First-principles data

trigonal Mg₂B [P3̄m1, trigonal]
functional: OFR2
ΔEf: -0.07 eV per atom

monoclinic ZnGa₂S₂Te₂ [C2, monoclinic]
functional: r2SCAN+D3(BJ)-ATM
ΔEf: -0.66 eV per atom

trigonal TaWS₂Te₂ [P3m1, trigonal]
functional: rev-vdW-DF2
ΔEf: -0.59 eV per atom

orthorhombic Ga₃AsSb₂ [Cmc2₁, orthorhombic]
functional: PET-OMat-S (machine-learned potential)
ΔEf: -0.19 eV per atom